Simulation summary

## beta-Ga2O3 in C2/m, Os on Ga's site, charge +1, spin 1, on the Ga site with 6 O at a mean 2.00 Å, about Cs symmetry, nucleus: Ga with 4 O at 1.82 to 1.88 Å, 3.38 Å from the atom with the most spin, mean of 2 alike
PBEsol on HSE06 geometries results
∫(ρ↑ − ρ↓) dV over the atom's Voronoi cell: 0.008 electrons

## bare GaN(10-10) surface, surface Ga atom (bonded to 3 N, and to Cl of the adsorbate; 0.2 Å below the adsorbate-free surface's top heavy atom; one of 2 alike) beside reacted SiCl4 (split into Cl3Si (on Ga and N) and Cl (on Ga)), adsorption density 1.01 nm⁻²
PBEsol ΔSCF on r²SCAN+rVV10 geometries results
remark: its lab check passed, but had no case like this; its calibration, in a metal, may not carry over; other products may be lower
Ga 2p3/2 core-level binding energy (CLBE, from the surface's pre-adsorption vacuum level, aligned to one measured peak): 1121.89 eV

## cubic nickel disilicide (NiSi2) in Fm-3m, nitrogen interstitial paired with a silicon monovacancy (N_i–V_Si), in a hole beside the vacant site
PBEsol + defect scattering theory results
remark: not checked against measurements; the real crystal may never be dilute in its defects
dilute-limit defect resistivity per at.%: 33.0 μΩ cm per at.%

## reaction Ru(CO)4* → Ru(CO)3* + CO* on Ru/Si-terminated CsCl-type RuSi(110) precovered with 10.3 H per nm², 0.97 nm² surface supercell
rev-vdW-DF2 results
remark: this method missed its lab check on clean surfaces' barriers; the layer rearranges into a higher form than its reference, and a lower one may exist; it may split as it lands; only an estimate, as no saddle converged
ETS − EIS, with the adsorbed reactant as initial state: 0.20 eV